First-principles data

Calculations on the band of the rock of CH3 bonded to Si (the highest in wavenumber of 3 such; 2 modes per cell) at the reacting site after the step O-H* + SiMe3(NC4H8) → O-SiMe2(NC4H8)* + CH4 on a-SiO₂ surface at a coverage of 4.1 OH/nm² (simulation cell of 1.5 nm²) with r²SCAN+rVV10 (remark: such values missed their lab check in r2SCAN+rVV10; one small patch, and a learned potential made the glass; the product may have lower forms) yield an intensity-weighted band center in the harmonic approximation of 847 cm⁻¹. With DFT-PBEsol, we obtain for the band of the symmetric Ge-H stretch of GeH2 bonded to two Ge (one mode per cell) at the reacting site after the step Ge2H6(g) → Ge2H5* + H* (at the two atoms of one dimer (bare Si and bare Ge)) on clean Si(001)-(2×1) surface (simulation cell of 2.4 nm²) (remark: the product may have lower forms) a harmonic frequency ω of 2044 cm⁻¹. Calculations on the band of the scissor of NH2 bonded to Ru and Si (one mode per cell) at the reacting site after the step Ru(chd)(CO)3 → Ru(chd)(CO)2* + CO (chd = 1,3-cyclohexadiene) on β-phase Si₃N₄ (0001) surface with areal densities of 6.0 NH₂/nm² and 6.0 NH/nm² (simulation cell of 1.5 nm²) with rev-vdW-DF2 (remark: such values missed their lab check in r2SCAN+rVV10; the product may have lower forms) yield a harmonic frequency ω of 1544 cm⁻¹. With HSE06 at r²SCAN's lattice, we obtain for Mg at the Si position (MgSi) in 4H-SiC in P6₃mc (4H polytype, charge 0, C3v symmetry, local vibrational mode: the highest of 3, mostly of atoms other than the defect's Mg, in a phonon gap) (remark: its lab check passed, but had no case like this) a vibrational wavenumber in the harmonic approximation using a cell with 96 sites and a single k point of 698 cm⁻¹.